With DFT (r2SCAN), we obtain for Mg2CdSe2S (space group Cmc2_1) a lattice thermal conductivity along the most conductive direction at 300 K (BTE, r2SCAN) of 7.26 W/(m K).